Computed values

| Compound | Symmetry | System | Method | Remark | Result |
|---|---|---|---|---|---|
| AlN(0001), with three F for every four top Al atoms | - | etch step *AlF + HF(g) → *AlF-F + H (on 1 N) (HF splitting its H-F bond), at a site with one Al that starts bonded to F at 1.67, N at 1.91, N at 1.93 and N at 1.93 Å, 1.00 nm² cell | r2SCAN+rVV10 | the polar slab has an unscreened field | zero-point correction to the adsorption energy before reaction 0.07 eV; zero-point correction to the reaction energy (from the separated reactants to the product) 0.12 eV |
| rhodium silicide | Pnma | Ag(Rh) | RPBE on r2SCAN geometries | not checked against measurements | solution energy (against bulk Ag and bulk Rh) 2.23 eV |
| α-alumina | - | Zn(Al)–V(Al) center, charge -1, spin 3/2, about C1 symmetry, nucleus: Zn with 6 O at 1.93 to 2.18 Å, part of the defect, 4.69 Å from the atom with the most spin | PBEsol on HSE06 geometries | the ground state is unsure | quadrupole coupling eQVzz/h of ⁶⁷Zn 20.8 MHz; net spin on the atom (in its Voronoi cell) 0.081 electrons |
| amorphous SiO2 with 4.1 OH per nm² | - | band of the O-H stretch of hydrogen-bonded OH bonded to Si (the highest in wavenumber of 3 such; one mode per cell) at the reacting site after the step O-H* + SiMe3(OEt) → O-SiMe2(OEt)* + CH4, 1.5 nm² cell | DFT (PBEsol) | such values missed their lab check in r2SCAN+rVV10; one small patch, and a learned potential made the glass; the product may have lower forms | harmonic wavenumber 3175 cm-1 |
| O-precovered Ru(0001) (0.25 ML, hcp sites, 2×2) | - | surface O atom (bonded to 3 Ru, and to W of the adsorbate; level with the adsorbate-free surface's top heavy atom) beside intact adsorbed WOCl4, surface coverage 0.99 nm⁻² | r2SCAN+rVV10 | at best metastable, as a reacted form is lower | shortest bond length O-Ru 2.03 Å; longest bond length O-Ru 2.07 Å; bond length O-W (to the adsorbate) 2.02 Å |
| atomic H adsorbed on Al-terminated θ-CuAl2(001) precovered with 16.4 H per nm² | - | supercell area of 1.83 nm² | RPBE//rev-vdW-DF2 | the same calculation in rev-vdW-DF2 missed its lab check on clean surfaces; the surface itself rearranges; may include a further rebuilding of the surface | formation energy (against H2(g)) 0.08 eV |
| monoclinic hafnium oxide | - | Co(Hf), q = -2, S = 3/2, without phonon–carrier scattering, n_def = 1×10²⁰ cm⁻³ | r2SCAN + T-matrix and Boltzmann transport | this method missed its lab check on dopants that give free carriers; the defect's scattering is probably a little low; leaves out scattering by the defect's spin or reorientation; the host's anharmonic force constants fit less well than usual | mean phonon-defect scattering rate from the force-constant change alone (1.5 THz) 5.5 ns⁻¹; mean phonon-defect scattering rate from the force-constant change alone (2 THz) 50 ns⁻¹; mean phonon-defect scattering rate from the force-constant change alone (3 THz) 83 ns⁻¹; mean phonon-defect scattering rate from the force-constant change alone (4 THz) 64 ns⁻¹; mean phonon-defect scattering rate from the force-constant change alone (6 THz) 79 ns⁻¹; mean phonon-defect scattering rate from the force-constant change alone (8 THz) 80 ns⁻¹ |
| amorphous In-Ga-Zn-O (In:Ga:Zn = 1:3:2) | - | O atom (bonded to 1 Ga and 3 Zn at 1.81 to 2.17 Å), melt-quench model no. 8, without defects | HSE06 on r2SCAN geometries | such values missed their lab check; a learned potential made the glass | quadrupole coupling C_Q of ¹⁷O 3.78 MHz |
| Al(C2H5)3 adsorbed on Al-terminated γ-TiAl(110) precovered with 17.5 Al per nm² | - | supercell area of 1.37 nm² | RPBE//rev-vdW-DF2 | the same calculation in rev-vdW-DF2 missed its lab check on clean surfaces | adsorption energy (negative if bound) 0.09 eV |
| (Mg, Ta)-codoped GaN in the rocksalt structure (16.7% and 8.33% of cation sites, respectively) | - | relaxed lattice parameters and positions (zero stress), one Ga₃₆Mg₈Ta₄N₄₈ SQS, no configurational averaging | r2SCAN+rVV10 | - | effective coordination number of N 5.8; mean bond length of N 2.118 Å |
| (111) face of silicon whose topmost atoms each carry a single fluorine atom | - | surface Si atom (bonded to 3 Si, and to Cl of the adsorbate; 1.6 Å below the adsorbate-free surface's top heavy atom) beside reacted AlMe2Cl (turned into C2H6AlClF (with F from the slab, on Si)), surface coverage 0.87 nm⁻² | r2SCAN+rVV10 | an idealized termination; other products may be lower | shortest bond length Si-Si 2.33 Å; longest bond length Si-Si 2.35 Å; bond length Si-Cl (to the adsorbate) 2.14 Å |
| bare Ir(111) surface | - | ordered monolayer of the phosphonic acid C6H2F5O3P (R-PO(OH)2 → RPO3H* + ½ H2, R = pentafluorophenyl) | r2SCAN+rVV10 on rev-vdW-DF2 geometries | not checked against measurements; a thicker slab probably binds a little more strongly; a small difference, which magnifies errors | reaction energy per added molecule (on going from 2.62 to 3.14 per nm², negative if favourable) -2.7 eV; reaction energy per added molecule (on going from 3.14 to 3.93 per nm², negative if favourable) -2.3 eV |